DFT results

With DFT-LDA, we obtain for zinc- and vanadium-codoped wurtzite AlN, with 8.33% and 4.17% of cation sites occupied, respectively (stress-free, one quasi-random Al42Zn4V2N48 cell) a static permittivity perpendicular to c (at fixed strain) of 9.06 and a static permittivity along c (at fixed strain) of 10.73.
With harmonic transition-state theory on rev-vdW-DF2, we obtain for the reaction RuO(chd)* → RuO* + chd* on Ru(0001) (chd: 1,3-cyclohexadiene) (remark: this method missed its lab check on barriers; the barrier may be far too high, as the path may not begin at the reactant's lowest pose; only an estimate, as no saddle converged) a log10 of the forward rate constant in s⁻¹ (200 °C) of -2.6, a log10 of the forward rate constant in s⁻¹ (300 °C) of 0.3, a log10 of the forward rate constant in s⁻¹ (400 °C) of 2.4 and a log10 of the backward rate constant in s⁻¹ (300 °C, per site at unit coverages) of 0.8.
Calculations on Ca-doped m-HfO₂ (P21/c), 3.12 cat% Ca, with 1.56% compensating O vacancies (clamped to the polar phase's (111) plane at 0% biaxial strain, in its own lowest orientation, one quasi-random Hf31CaO63 cell) with DFT (PBEsol) (remark: not checked against measurements; the monoclinic phase is strongly distorted) yield a calculated band gap (counting any defect levels) of 3.87 eV.
Calculations on an O atom (bonded to 2 In and 2 Zn at 1.95 to 2.17 Å) in amorphous 5:1:3 indium-gallium-zinc oxide (defect-free, quenched sample 2) with r2SCAN meta-GGA (remark: such values missed their lab check; a learned potential made the glass) yield a quadrupole coupling C_Q of ¹⁷O of -1.80 MHz and a field-gradient asymmetry η of 0.44.
With LAK on r2SCAN geometries, we obtain for an O atom (bonded to 4 In; 3.77 Å from the defect) at interstitial H (charge +1; as a hydroxyl; nearest metals In at 2.6 Å, In at 2.6 Å, In at 2.8 Å, In at 2.8 Å and In at 3.5 Å) in non-crystalline In₂O₃ (remark: such values missed their lab check; a learned potential made the glass) a quadrupole coupling C_Q of ¹⁷O of 2.16 MHz.
With r2SCAN with semicore states, we obtain for an O atom (bonded to 2 Ga and 1 Zn at 1.81 to 2.01 Å) in amorphous oxide of Ga and Zn in the atomic ratio 5:1 (defect-free, quenched sample 2) (remark: such values missed their lab check; a learned potential made the glass) a quadrupole coupling C_Q of ¹⁷O of 4.43 MHz.
With ωB97X-D3(BJ), we obtain for the reactant complex of the gas-phase protolysis WH2Cp2 + CH3OH → WH2(CH3O)Cp + CpH (singlet) a W-C distance (bond that the reaction breaks) of 2.23 Å, a W-C Mayer bond order (bond that the reaction breaks) of 2.52, a H-O distance (bond that the reaction breaks) of 0.98 Å, a H-O Mayer bond order (bond that the reaction breaks) of 0.93, a W-O distance (bond that the reaction forms) of 3.69 Å and a W-O Mayer bond order (bond that the reaction forms) of 0.00.
Calculations on a Si atom (in C5H13O2Si; bonded to 2 O and C, and to O of the surface) of the adsorbed product of the step O-H* + Si(nPr)(OMe)3 → O-Si(nPr)(OMe)2* + MeOH on low-cristobalite SiO₂ (101) facet terminated by single silanols at 4.9/nm² (coverage 0.61 per nm²) with HSE06 ΔSCF on r2SCAN+rVV10 geometries (remark: not checked against measurements; the product may have lower forms) yield a core-level Si 2p3/2 binding-energy shift (relative to Si bonded to 3 O and C in gaseous Si(nPr)(OMe)3) of 0.82 eV.
With LDA on r2SCAN geometries, we obtain for the (110) APB in cubic indium(III) phosphide (space group F4̄3m) (after sliding sideways from the ideal structure, with 10×10²⁰ free electrons per cm³) (remark: not checked against measurements) a fault energy of 333 mJ/m².
Calculations on tricarbonyl(trimethylenemethane)ruthenium adsorbed on amorphous Al2O3 with 7.2 OH per nm² (1.11 nm² cell) with HSE06-D3(BJ)//r2SCAN+rVV10 (remark: not checked against measurements; one patch of a glass that a learned potential made; the slab has a lower form) yield a molecular adsorption energy (negative if bound) of -0.84 eV.
Calculations on the etch step *MoCl3 + *Cl → MoCl4(g) (the Mo is an adatom, and takes Cl from the terrace) on Mo(110) + 3.6 Cl nm⁻² (terrace) (1.12 nm² cell) with r2SCAN+rVV10 yield a Bader charge of the reacting Cl atom at the transition state of -0.63 e.
Calculations on randomly placed N vacancies in TaN (space group Fm-3m) (5.8 per 100 lattice sites, or 12% of the N sites) with DFT (PBEsol) (remark: the perfect host distorts too) yield a typical distance from N to the nearest N of 2.91 Å, a typical distance from N to the nearest Ta of 2.16 Å and a typical distance from Ta to the nearest Ta of 2.86 Å.
With r2SCAN on HSE06 geometries, we obtain for the nitrogen interstitial (Nᵢ) in zinc(II) oxide (charge +2, spin 1/2, about Cs symmetry, nucleus: N with 2 O at 1.33 to 1.36 Å and 1 Zn at 1.97 Å, part of the defect and with the most spin) (remark: this charge is never the stable one; in a test radical the isotropic part was over 25% off the all-electron value) an isotropic ¹⁴N hyperfine coupling a of 62.2 MHz and an axial ¹⁴N hyperfine coupling b (A∥ = a + 2b) of 41.1 MHz.
Calculations on rhodium at the carbon position (RhC) in 4H-silicon carbide (4H polytype, quasi-cubic (k) C site, charge +1, no free-carrier scattering, 1e20 defects/cm³, averaged over directions) with HSE06 (partly with r2SCAN force constants) + T-matrix and Boltzmann transport (remark: the same calculation in r2SCAN missed its lab check on dopants that give free carriers; the defect's scattering is probably a little low; from a small supercell, whose images affect the defect strongly) yield a lattice thermal conductivity at 200 K of 211 W/(m K), a lattice thermal conductivity at 400 K of 113 W/(m K) and a lattice thermal conductivity at 600 K of 82.7 W/(m K).
Calculations on Ca-doped, O-deficient Pca2_1 ZrO₂ with Ca on 3.12% of cation sites and O vacancies on 1.56% (charge-compensating) plus 1.56% (uncompensated) of the O sites (stress-free, one quasi-random Zr31CaO62 cell, lowest unconstrained path found for polarization reversal in 32 formula units) with DFT-LDA (remark: not checked against measurements; a path that begins at a vacancy wasn't tried) yield a switching barrier of 26.6 meV per formula unit.
With r2SCAN meta-GGA, we obtain for InAs:Tl (F-43m, [Tl] = 1.1×10²¹ cm⁻³, 6.25% of the In sublattice) (periodic array of neutral dopants, at the undoped r2SCAN+rVV10 lattice) (remark: not checked against measurements) a mean linear lattice strain if the cell were freed of 0.147 %, a linear lattice strain per dopant density of 1.32 Å³ and a calculated change in the band gap from the dopants' lattice strain alone of -0.024 eV.
Calculations on amorphous SrTiO₃ with one added Na atom (charge +1, mean over cells) with DD-PBE0 on r2SCAN geometries (remark: not checked against measurements; a learned potential made the glass) yield a barrier to migrate 10 Å from its lowest site of 1.52 eV.
With DFT (PBEsol), we obtain for polar orthorhombic (Pca21) HfO2 with La on 6.25% of the cation sites and compensating vacancies on 1.56% of the O sites ((111) film at -1% biaxial strain, one quasi-random Hf30La2O63 cell, single domain, axis 1 the long one and 3 along the polarization as counted from fluorite) (remark: not checked against measurements) an elastic constant C11 of 375 GPa, an elastic constant C22 of 366 GPa, an elastic constant C33 of 369 GPa, an elastic constant C23 of 129 GPa, an elastic constant C13 of 123 GPa and an elastic constant C12 of 151 GPa.
With r2SCAN meta-GGA, we obtain for Si substituting for Ru at the Σ5 (210)[001] symmetric tilt grain boundary in CsCl-type RuAl (0.84 solute atoms per nm²) a shortest Si-Ru distance of 2.36 Å, a shortest Si-Al distance of 2.57 Å and an expansion normal to the boundary, relative to the clean one of -0.02 Å.
With transition-state theory on rev-vdW-DF2//r2SCAN+rVV10, we obtain for MoOF4 adsorbed on a full inhibitor layer of aniline (bound by aniline → C6H6N* + ½ H2; 4.5 per nm²), less one molecule per cell, on bare (100) face of TiN (1.78 nm² cell) (remark: not checked against measurements; with estimated vibrations) a Arrhenius activation energy of molecular desorption (400 °C) of 2.68 eV, a log10 of the rate constant of molecular desorption in s⁻¹ (250 °C) of -7.5, a log10 of the rate constant of molecular desorption in s⁻¹ (400 °C) of -1.7 and a log10 of the rate constant of molecular desorption in s⁻¹ (550 °C) of 1.9.
With rev-vdW-DF2, we obtain for one hafnium atom incorporated on the silicon sublattice of CoSi at 4.4 Å below the Co/Si-terminated (100) face a height of Hf above the clean surface's top atoms of -4.31 Å, a displacement of Hf from the lattice site of 0.11 Å, a distance from Hf to the nearest Co of 2.48 Å, a distance from Hf to the nearest Si of 2.74 Å, a Bader charge of Hf of 1.32 e and a largest displacement of a host atom of 0.28 Å.
With HSE06 hybrid DFT, we obtain for interstitial Ta in β-Si3N4 (space group P63/m) (charge 0, spin 1/2, about S6 symmetry, nucleus: N with 3 Si at 1.72 to 1.74 Å, 3.34 Å from the atom with the most spin, mean of 6 alike) a net p spin on the atom (in its PAW sphere) of 0.005 electrons.
With DFT (PBEsol), we obtain for wurtzite GaN with In on 8.33% of the cation sites ((0001) film at +1% biaxial strain, one quasi-random Ga44In4N48 cell) (remark: the same calculation in r2SCAN+rVV10 missed its lab check) an optical permittivity perpendicular to c of 6.17 and an optical permittivity along c of 6.28.
With r2SCAN meta-GGA, we obtain for an O atom (bonded to 1 In and 2 Ga; 3.09 Å from the defect) at an O vacancy holding two H (charge +2; as one H on metal and a hydroxyl; the missing O was bonded to 1 In, 2 Ga and 1 Zn; nearest metals Zn at 1.8 Å, In at 2.0 Å, Ga at 2.4 Å, Ga at 2.8 Å and Ga at 3.2 Å) in amorphous 1:2:1 indium-gallium-zinc oxide (remark: not checked against measurements; a learned potential made the glass; includes a lasting rearrangement of the glass; without the cell's charged background, about 0.2 eV higher per unit of positive charge; with the core hole its sign may differ) an initial-state O 1s binding-energy shift (relative to its element's mean in the defect-free film) of 0.47 eV and an initial-state O 1s binding-energy shift (relative to the same atom without the defect) of 0.14 eV.